{"formula": "non-crystalline InGaZnO4 formed by cooling at 3 kelvin per picosecond", "case": "O atom (neighbours Ga at 1.89 Å (which has 5 O), Zn at 2.11 Å (5 O), In at 2.13 Å (6 O), In at 2.25 Å (6 O)), defect-free, melt-quenched sample 8, broadened by 1 eV, energy scale aligned to the experimental peak of ZnO", "xc": "r2SCAN with half a core hole", "remark": "such values missed their lab check; a learned potential made the glass", "O K-edge absorption onset at a cross section of 0.25 Mb [eV]": 532.37, "E_centroid (O K-edge XAS, 528–548 eV) [eV]": 538.77, "O K-edge XAS peak position (1st of 3 peaks) [eV]": 535.0, "energy position of oxygen K-edge XANES peak 2 of 3 [eV]": 537.7, "oxygen K-edge NEXAFS peak position (3rd peak out of 3) [eV]": 540.4}